An ordered monolayer of the alcohol C4H10O (R-OH → RO* + H*, R = butyl, H* on a surface anion) on bare tetragonal SrTiO3(001), SrO-ended (3.3 molecules per nm², 1 per cell) was studied in BEEF-vdW on rev-vdW-DF2 geometries (remark: not checked against measurements), where its grafting energy per molecule from the vapour onto the ungrafted surface (favourable when negative) equals -1.29 eV.